{"compound": "In5As3S3", "space_group": "Pmm2", "system": "+3.6% biaxial strain in the (010) plane, other dimensions held", "method": "PET-MAD-S 1.6 (machine-learned potential)", "strain energy [meV per atom]": 19.03, "avg. in-plane stress (+ = tension) [GPa]": 2.802}
{"compound": "PuGe", "space_group": "Pnma", "system": "+0.5% biaxial strain in the (100) plane", "method": "PET-OMat-S (machine-learned potential)", "remark": "doubtful: it relaxed to a cell whose proportions differ from the given one's by over 8%", "strain energy [meV per atom]": 0.289, "avg. in-plane stress (+ = tension) [GPa]": 0.419}